Simulation summary

amorphous SiO2 with 4.1 OH per nm², reaction O-H* + O-Fe(iPr-amd)* → (O)2Fe* + HiPr-amd (later ligand exchange; following O-H* + Fe(iPr-amd)2 → O-Fe(iPr-amd)* + HiPr-amd; the grafted Fe is bonded to one O of the surface; iPr-amd = N,N'-diisopropylacetamidinato), 1.45 nm² cell by r2SCAN+rVV10 (remark: may be largely strain; one patch of a glass that a learned potential made) → Fe-O bond length of the newly formed bond in the product 1.83 Å